First-principles data

## Ag4Al7 (space group C2/m), (001) surface, 19.7 Å film
DFT-PBEsol results
work function: 4.33 eV

## Fe2CoSn (space group F-43m)
PBEsol+DMFT results
long-time d-shell moment in the paramagnet (maximum over sites): 2.562 Bohr magnetons
highest instantaneous on-site magnetic moment of the d electrons: 2.758 Bohr magnetons

## BaSbAs<sub>2</sub> (space group C2/m), bismuth substitutional on antimony (Bi<sub>Sb</sub>), substitution level 1/8
DFT-r2SCAN results
ΔE<sub>sub</sub>: 0.27 eV

## FeCo<sub>3</sub>Pd<sub>2</sub> (space group P3m1), (11-20) facet, 3.9 Å thick
DFT (LDA) results
D(E) averaged from about 0.2 eV below to about 0.2 eV above E<sub>F</sub>: 1.307 states/eV per atom
highest spin magnetic moment among all atomic sites: 3.059 Bohr magnetons

## Zn2SbNi3O8 (space group R-3m), In substituting for Zn, 1 in 4
DFT-PBEsol results
remark: not the ground state
D(E) averaged from about 0.4 eV below to about 0.4 eV above E<sub>F</sub>: 0.229 states/eV per atom
spin polarization near E<sub>F</sub>: 54.21 %
net spin magnetization integrated over the cell: 11 Bohr magnetons
highest spin magnetic moment among all atomic sites: 1.427 Bohr magnetons

## GdLaO<sub>2</sub> (space group R-3m)
PET-OMat-S (machine-learned potential) results
atomic volume: 16.1 A^3/atom

## beta-NiMn, silver substitutional on manganese (Ag<sub>Mn</sub>), substitution level 1/16
DFT-PBEsol results
ΔE<sub>sub</sub>: 0.22 eV

## MnCo<sub>3</sub>Al<sub>4</sub> (space group P4/mmm), neutral vacancy on the aluminum sublattice (V<sub>Al</sub>) (14-fold site), 32-atom cell, μ<sub>i</sub> = μ<sub>i</sub>(pure element)
DFT-PBEsol results
energy of formation: 3.22 eV

## CmSe<sub>2</sub> (space group P4/nmm), bromine substitutional on selenium (Br<sub>Se</sub>) (8-fold site), substitution level 1/16
DFT (LDA) results
D(E) averaged from about 0.4 eV below to about 0.4 eV above E<sub>F</sub>: 0.422 states/eV per atom
spin polarization near E<sub>F</sub>: -62.90 %
highest spin magnetic moment among all atomic sites: 6.632 Bohr magnetons

## Li2BaP2 (space group Fmmm)
DFT-r2SCAN results
bulk modulus B<sub>0</sub>: 47 GPa

## HfZrCr4 (space group F-43m), neutral Zr-on-Hf antisite, 24-atom cell, from the pure elements
PET-OMat-S (machine-learned potential) results
energy of formation: 0.19 eV

## In<sub>6</sub>NP<sub>4</sub>As (space group R3)
N12 results
calculated electronic gap between occupied and empty levels: 0.000 eV

## RhCo<sub>4</sub> (space group I4/mmm), (101) facet, 10.1 Å thick
PBEsol+DMFT results
long-time d-shell moment in the paramagnet (maximum over sites): 1.367 Bohr magnetons
highest instantaneous on-site magnetic moment of the d electrons: 1.819 Bohr magnetons
effective mass enhancement: 2.645

## BaSrZr<sub>2</sub>O<sub>6</sub> (space group Imm2)
DFT-PBEsol results
mean clamped-ion dielectric constant: 4.812
directionally averaged long-wavelength refractive index: 2.194

## Ti3AlC (space group Pm-3m), Bi substituting for Al, 1 in 8
DFT-r2SCAN results
ΔE<sub>sub</sub>: 1.08 eV

## Fe2NiB2 (space group P4/mbm), Pt substituting for Ni, 1 in 8
DFT-r2SCAN results
remark: doubtful: it includes the strain energy of another functional's geometry
ΔE<sub>sub</sub>: 0.67 eV